{"formula": "Ge(111), with one H on each top Ge atom", "case": "etch step (*Ge)3Ge(OCH3) + HCl(g) → (*Ge)2GeCl(OCH3) + *GeH (HCl breaking the Ge-Ge back bond), 1.25 nm² cell", "xc": "r²SCAN+rVV10", "r(Ge-Cl) at the TS, bond formed [Å]": 2.88, "r(Ge-H) at the TS, bond formed [Å]": 1.76, "Cl-H separation at the saddle point (bond broken in the reaction) [Å]": 1.87, "Ge–Ge distance at the saddle point, bond broken by the reaction [Å]": 2.96, "ν_imag of the transition state (lower bound) [cm⁻¹]": 538}